First-principles data

diamond cubic elemental silicon, N–Au complex (NSi–AuSi), charge 0, spin 1, about C3v symmetry, nucleus: Au with 3 Si at 2.41 Å, part of the defect and with the most spin by HSE06 (remark: transition-metal guests' couplings missed their lab check; the ground state is unsure; the orbital term is left out, and may be large) → ¹⁹⁷Au isotropic hyperfine coupling constant -55.5 MHz, ¹⁹⁷Au anisotropic hyperfine coupling b (A$_∥$ = a + 2b) -11.1 MHz
wurtzite zinc monoxide, Au replacing Zn (AuZn), charge 0, spin 1/2, about Cs symmetry, nucleus: Au with 3 O at 2.04 to 2.25 Å, part of the defect and with the most spin by PBEsol on HSE06 geometries (remark: transition-metal guests' couplings missed their lab check; the orbital term is left out, and may be large) → ¹⁹⁷Au isotropic hyperfine coupling constant 211 MHz, ¹⁹⁷Au anisotropic hyperfine coupling b (A$_∥$ = a + 2b) -12.8 MHz
beta-trisilicon tetranitride, Au replacing Si (AuSi), charge -2, spin 1/2, about C1 symmetry, nucleus: Au with 4 N at 2.04 to 2.16 Å, part of the defect and with the most spin by PBEsol on HSE06 geometries (remark: transition-metal guests' couplings missed their lab check; the orbital term is left out, and may be large) → ¹⁹⁷Au isotropic hyperfine coupling constant -16.0 MHz, ¹⁹⁷Au anisotropic hyperfine coupling b (A$_∥$ = a + 2b) 20.8 MHz
monoclinic hafnium(IV) oxide (P2$_1$/c), Au in an interstitial position (Au$_\text{i}$), charge +2, spin 1/2, about Ci symmetry, nucleus: Au with 4 O at 2.09 to 2.10 Å and 2 Hf at 2.61 Å, part of the defect and with the most spin by r²SCAN on HSE06 geometries (remark: transition-metal guests' couplings missed their lab check; this charge is never the stable one; the orbital term is left out, and may be large) → ¹⁹⁷Au isotropic hyperfine coupling constant -212 MHz, ¹⁹⁷Au anisotropic hyperfine coupling b (A$_∥$ = a + 2b) -20.9 MHz